## Mg2 Ni3 Sn1 (P6_3/mmc, No. 194)
r²SCAN results
colour CIELAB (L*): 77
colour CIELAB (a*): 4
colour CIELAB (b*): 2
colour CIELAB (C*): 4

## B4 W3 Y1 (Pmm2, No. 25)
r²SCAN results
colour CIELAB (L*): 79
colour CIELAB (a*): -2
colour CIELAB (b*): 5
colour CIELAB (C*): 6

## Ge3 Sc2 Zn3 (Pmmm, No. 47)
r²SCAN results
colour CIELAB (L*): 85
colour CIELAB (a*): -1
colour CIELAB (b*): 0.00
colour CIELAB (C*): 1

## Ba1 Ga2 Ir1 Mg1 (P4/mmm, No. 123)
r²SCAN results
colour CIELAB (L*): 72
colour CIELAB (a*): 0.00
colour CIELAB (b*): -3
colour CIELAB (C*): 3